DFT results

r2SCAN+SOC run on PtAu₃ (C2/m, #12), neutral interstitial H atom (Hᵢ), 32-atom cell finished: near-Fermi-level density of states (DOS, window half-width ≈ 0.4 eV) = 0.274 states/eV per atom
r²SCAN run on NbMo₁₁Al₄ (Amm2, #38), neutral Mo-site vacancy (VMo) (site 5 of 6), 32-atom cell finished: near-Fermi-level density of states (DOS, window half-width ≈ 0.4 eV) = 0.541 states/eV per atom
TM run on cubic perovskite BaNbO₃ (Pm3̄m, #221), Ti substitutional on Nb (TiNb), 25% Ti finished: near-Fermi-level density of states (DOS, window half-width ≈ 0.4 eV) = 0.262 states/eV per atom
GGA-PBEsol run on Sc4BiTe2Se (P2/m), neutral Bi-on-Sc antisite (next to 2 Bi, 1 Se and 3 Te), 32-atom cell (remark: doubtful: this method may have relaxed the cell to another structure than the given one) finished: near-Fermi-level density of states (DOS, window half-width ≈ 0.4 eV) = 0.565 states/eV per atom
OFR2 run on CsCl-type RhIn (Pm-3m), Ta substituting for Rh, 12.5% Ta finished: near-Fermi-level density of states (DOS, window half-width ≈ 0.4 eV) = 0.643 states/eV per atom
GGA-PBEsol run on RuPtNi₂Al₄ (P4/mmm, #123) finished: near-Fermi-level density of states (DOS, window half-width ≈ 0.4 eV) = 0.388 states/eV per atom
HSEsol run on NbRhNi₂ (Pmmn, #59) finished: near-Fermi-level density of states (DOS, window half-width ≈ 0.4 eV) = 0.346 states/eV per atom
HSE run on Rh₄Pt (I4/m, #87), neutral Pt antisite on the Rh site (PtRh), 30-atom cell finished: near-Fermi-level density of states (DOS, window half-width ≈ 0.4 eV) = 1.022 states/eV per atom
MS-B86bl run on CaPdIn (P31m, #157), neutral interstitial H atom (Hᵢ), 27-atom cell finished: near-Fermi-level density of states (DOS, window half-width ≈ 0.4 eV) = 0.490 states/eV per atom
EV93 run on Ti₂NbSi₂ (P4/mbm, #127) finished: near-Fermi-level density of states (DOS, window half-width ≈ 0.4 eV) = 0.509 states/eV per atom
HSE12s run on Ta₅BGe₃ (P6₃/mcm, #193), neutral Ge-site vacancy (VGe), 36-atom cell finished: near-Fermi-level density of states (DOS, window half-width ≈ 0.4 eV) = 0.340 states/eV per atom
r2SCAN+rVV10 run on AuCu₅Sn₃Bi₃ (P3m1, #156), Ni substitutional on Cu (NiCu) (site 1 of 5), 1 in 15 finished: near-Fermi-level density of states (DOS, window half-width ≈ 0.4 eV) = 0.388 states/eV per atom
r²SCAN run on MnCo4Ga3 (R-3m), Fe substituting for Co (8-fold site), 1 in 16 (remark: doubtful: the average over energy may be far from the value at the Fermi level itself, and can even change the other way) finished: near-Fermi-level density of states (DOS, window half-width ≈ 0.4 eV) = 0.583 states/eV per atom, spin polarization near the Fermi level = 1.18 %
HISS run on Pt₃Ge₂ (Cmcm, #63), Zr substitutional on Pt (ZrPt) (10-fold site), 1 in 18 finished: near-Fermi-level density of states (DOS, window half-width ≈ 0.4 eV) = 0.276 states/eV per atom
N12 run on HfTi₄NbN₆ (P4mm, #99), Pb substitutional on Hf (PbHf), 1 in 4 finished: near-Fermi-level density of states (DOS, window half-width ≈ 0.4 eV) = 0.381 states/eV per atom
r2SCAN+SOC run on Sr₂PdGa₁₀ (I4/mmm, #139) finished: near-Fermi-level density of states (DOS, window half-width ≈ 0.4 eV) = 0.261 states/eV per atom
GGA-PBEsol run on CaZn (Cmcm) finished: near-Fermi-level density of states (DOS, window half-width ≈ 0.4 eV) = 0.774 states/eV per atom
SCAN run on WSiC2 (R3m) finished: near-Fermi-level density of states (DOS, window half-width ≈ 0.4 eV) = 0.344 states/eV per atom
r2SCAN+SOC run on MgCuSb (Cmc2₁, #36) finished: near-Fermi-level density of states (DOS, window half-width ≈ 0.4 eV) = 0.118 states/eV per atom
GGA-PBEsol run on TaIrCo₄ (F4̄3m, #216), neutral Co-site vacancy (VCo), 24-atom cell finished: near-Fermi-level density of states (DOS, window half-width ≈ 0.4 eV) = 1.277 states/eV per atom, spin polarization near the Fermi level = -47.53 %, cell spin magnetic moment = 20.47 μB, maximum local spin moment = 1.417 μB
rSCAN run on beta-tungsten finished: near-Fermi-level density of states (DOS, window half-width ≈ 0.4 eV) = 0.389 states/eV per atom
r²SCAN run on Mn10Ge3Si3 (P-62m), neutral N interstitial, 32-atom cell finished: near-Fermi-level density of states (DOS, window half-width ≈ 0.4 eV) = 0.432 states/eV per atom, spin polarization near the Fermi level = -21.26 %, cell spin magnetic moment = 56.38 μB, maximum local spin moment = 3.407 μB
r2SCAN+D3(BJ)-ATM run on Zr3AlC2 MAX phase (P63/mmc) finished: near-Fermi-level density of states (DOS, window half-width ≈ 0.4 eV) = 0.265 states/eV per atom
r2SCAN+rVV10+SOC run on NiAu5Cu6 (Cmmm) finished: near-Fermi-level density of states (DOS, window half-width ≈ 0.4 eV) = 0.321 states/eV per atom